Computed values

| Compound | Space group | Theory | ΔHf [eV per atom] |
|---|---|---|---|
| SrDy2MnS5 | I4/mcm | DFT (PBE) | -1.98 |